the gas-phase dissociation AsH(OiPr)2 → AsH(OiPr) + OiPr by PBE0-D3(BJ)//ωB97X-D3(BJ) (remark: not checked against measurements) => energy required to break the bond at T = 0 K 2.99 eV
gas-phase dissociation Se(NH2)(NHtBu) → Se(NHtBu) + NH2 by CCSD(T)//ωB97X-D3(BJ) (remark: not checked against measurements) => energy required to break the bond at T = 0 K 2.24 eV
the gas-phase dissociation Mg(EtCp)F → MgF + EtCp by B2GP-PLYP-D3(BJ)//ωB97X-D3(BJ) (remark: not checked against measurements) => energy required to break the bond at T = 0 K 3.46 eV
the gas-phase dissociation Hf(SiH3)(NMe2)3 → Hf(SiH3)(NMe2)2 + NMe2 by r2SCAN-D4//ωB97X-D3(BJ) (remark: not checked against measurements) => energy required to break the bond at T = 0 K 4.14 eV
gas-phase dissociation Hf(MeCp)Me → HfMe + MeCp by CCSD(T)//ωB97X-D3(BJ) (remark: not checked against measurements) => energy required to break the bond at T = 0 K 4.30 eV
gas-phase dissociation Co(MeCp)(C4H6) → Co(C4H6) + MeCp, ligand: butadiene by PBE0-D3(BJ)//ωB97X-D3(BJ) (remark: not checked against measurements; the double hybrid and the other functionals disagree; a ground state's spin is unsure) => energy required to break the bond at T = 0 K 3.63 eV
gas-phase dissociation PMe2(tBu) → PMe(tBu) + CH3 by CCSD(T)//ωB97X-D3(BJ) (remark: not checked against measurements) => energy required to break the bond at T = 0 K 3.11 eV
the gas-phase dissociation Zr(tBu)(OMe)3 → Zr(tBu)(OMe)2 + OCH3 by r2SCAN-D4//ωB97X-D3(BJ) (remark: not checked against measurements) => energy required to break the bond at T = 0 K 4.79 eV
gas-phase dissociation Hf(NHMe)(NMe2)3 → Hf(NMe2)3 + NHMe by PBE0-D3(BJ)//ωB97X-D3(BJ) (remark: not checked against measurements) => energy required to break the bond at T = 0 K 4.15 eV
gas-phase dissociation La(NH2)(NMe2)2 → La(NMe2)2 + NH2 by CCSD(T)//ωB97X-D3(BJ) (remark: not checked against measurements) => energy required to break the bond at T = 0 K 3.92 eV
the gas-phase dissociation IrCp(CO)(NCMe) → IrCp(NCMe) + CO, NCMe: acetonitrile by ωB97M-V//ωB97X-D3(BJ) (remark: not checked against measurements) => energy required to break the bond at T = 0 K 1.57 eV
gas-phase dissociation SeH(NEt2) → Se(NEt2) + H by ωB97M-V//ωB97X-D3(BJ) (remark: not checked against measurements) => energy required to break the bond at T = 0 K 2.70 eV
gas-phase dissociation Pt(CO)2(py) → Pt(CO)(py) + CO, py: pyridine by ωB97M-V//ωB97X-D3(BJ) (remark: not checked against measurements) => energy required to break the bond at T = 0 K 0.57 eV
WF₄(NiPr₂) + F channel of gas-phase WF₅(NiPr₂) dissociation by r2SCAN-D4//ωB97X-D3(BJ) (remark: not checked against measurements) => energy required to break the bond at T = 0 K 4.79 eV
SnCl₃ + SiH₃O dissociation channel of the isolated SnCl₃(OSiH₃) molecule by CCSD(T)//ωB97X-D3(BJ) (remark: not checked against measurements) => energy required to break the bond at T = 0 K 3.98 eV
gas-phase dissociation MoCl₅(py) → MoCl₅ + pyridine, py: pyridine by r2SCAN-D4//ωB97X-D3(BJ) (remark: not checked against measurements) => energy required to break the bond at T = 0 K 1.11 eV